## Na2RhTeO6 (space group R3), bands: r2scan, kelvin: 600
r2SCAN+DMFT on the frontier bands at 600 K, paramagnetic results
paramagnet's gap by DMFT on the frontier bands: 2.7 eV
paramagnet's lasting local moment along one axis by DMFT on the frontier bands: 1 μB

## MnB2O4 (space group Pc), kelvin: 600
PBEsol+DMFT on the frontier bands at 600 K, paramagnetic results
paramagnet's gap by DMFT on the frontier bands: 6.4 eV
paramagnet's lasting local moment along one axis by DMFT on the frontier bands: 5 μB
instantaneous local moment along one axis by DMFT on the frontier bands: 5 μB

## AgAlCl5 (space group C2/m), kelvin: 600
PBEsol+DMFT on the frontier bands at 600 K, paramagnetic results
paramagnet's gap by DMFT on the frontier bands: 3.1 eV
paramagnet's lasting local moment along one axis by DMFT on the frontier bands: 1 μB
instantaneous local moment along one axis by DMFT on the frontier bands: 1 μB

## trigonal BaRu2O6 (space group P-31m), bands: r2scan, kelvin: 600
r2SCAN+DMFT on the frontier bands at 600 K, paramagnetic results
paramagnet's gap by DMFT on the frontier bands: 1.8 eV
paramagnet's lasting local moment along one axis by DMFT on the frontier bands: 2.9 μB
instantaneous local moment along one axis by DMFT on the frontier bands: 2.93 μB

## CrO(OH) (space group Pmn21), kelvin: 600
PBEsol+DMFT on the frontier bands at 600 K, paramagnetic results
paramagnet's gap by DMFT on the frontier bands: 4.3 eV
paramagnet's lasting local moment along one axis by DMFT on the frontier bands: 3 μB
instantaneous local moment along one axis by DMFT on the frontier bands: 2.99 μB
experimental value: CrO(OH) (phase not stated): optical gap 3.0 eV (n-type inner layer of passive film on Cr, pH 8.5 buffer, photocurrent spectroscopy)

## FeTi2O5 (space group Cmcm), kelvin: 600
PBEsol+DMFT on the frontier bands at 600 K, paramagnetic results
paramagnet's gap by DMFT on the frontier bands: 0.7 eV
paramagnet's lasting local moment along one axis by DMFT on the frontier bands: 4 μB
instantaneous local moment along one axis by DMFT on the frontier bands: 3.98 μB

## TiOBr (space group Pmmn), kelvin: 600
PBEsol+DMFT on the frontier bands at 600 K, paramagnetic results
paramagnet's gap by DMFT on the frontier bands: 2.3 eV
paramagnet's lasting local moment along one axis by DMFT on the frontier bands: 1 μB
instantaneous local moment along one axis by DMFT on the frontier bands: 1 μB
experimental value: TiOBr (Pmmn): band gap 1.65 eV (bulk)

## perovskite RbMnF3 (space group Pm-3m), bands: r2scan, kelvin: 600
r2SCAN+DMFT on the frontier bands at 600 K, paramagnetic results
paramagnet's gap by DMFT on the frontier bands: 7.9 eV
paramagnet's lasting local moment along one axis by DMFT on the frontier bands: 5 μB
instantaneous local moment along one axis by DMFT on the frontier bands: 5 μB

## tetragonal RbAgF3 (space group I4/mcm), bands: r2scan, kelvin: 600
r2SCAN+DMFT on the frontier bands at 600 K, paramagnetic results
paramagnet's gap by DMFT on the frontier bands: 2.0 eV
paramagnet's lasting local moment along one axis by DMFT on the frontier bands: 1 μB
instantaneous local moment along one axis by DMFT on the frontier bands: 1 μB